DFT results

1. SrCdOS (P6_3mc, hexagonal): r2SCAN in-plane (ab) hole effective mass 1.0 m₀, hole effective mass along [001] 2.2 m₀